Calculated properties

MnFePtNi [Pmmm], -1% biaxial strain in the (100) plane / MACE-MPA-0 (machine-learned potential) (remark: not the ground state) / energy relative to the unstrained cell 2.343 meV/atom / mean in-plane stress, positive in tension -2.954 GPa
HfPbS3 [Pnma], uniaxially strained by -1.5% along [010] / DFT-PBE / energy relative to the unstrained cell 1.699 meV/atom / uniaxial stress, positive in tension -1.424 GPa
PtTi4Si3 [Pm], uniaxially strained by -1.5% along [001] / SevenNet-l3i5 (machine-learned potential) / energy relative to the unstrained cell 0.838 meV/atom / uniaxial stress, positive in tension -1.130 GPa
Ge2Si3 [R3m], (0001)-plane biaxial strain: +1.2% / Tersoff (force field) / energy relative to the unstrained cell 3.765 meV/atom / mean in-plane stress, positive in tension 2.352 GPa
Zn4HgS5 [R3m], uniaxially strained by +0.5% along [1-100] / DFT-PBEsol / energy relative to the unstrained cell 0.093 meV/atom / uniaxial stress, positive in tension 0.390 GPa
CuY2NaS4 [Cmcm], uniaxially strained by +1.5% along [001] / DFT-r2SCAN / energy relative to the unstrained cell 1.331 meV/atom / uniaxial stress, positive in tension 1.312 GPa
CuZr2Se4 [Fd-3m], +1% (110) biaxial strain, out-of-plane dimension fixed / PET-OMAD-S (machine-learned potential) / energy relative to the unstrained cell 2.402 meV/atom / mean in-plane stress, positive in tension 1.696 GPa
ThSbTe [P4/nmm], +2% biaxial strain in the (100) plane, other dimensions held / SevenNet-0 (machine-learned potential) / energy relative to the unstrained cell 9.921 meV/atom / mean in-plane stress, positive in tension 2.561 GPa